Simulation summary

Ba₃Sr₂Ag₃ [Cmcm, no. 63]
functional: r2SCAN meta-GGA
resistivity × MFP, worst axis: 43.4 ×10⁻¹⁶ Ω m²
current spin polarisation P: -23 %